First-principles data

BiIn2SbTe6, two-dimensional crystal | r²SCAN | computed band-gap energy: 0.17 eV
AlCu3In2O6 [C2/m, No. 12], (100) surface, 10.1 Å film | r2SCAN+rVV10 | computed band-gap energy: 0.57 eV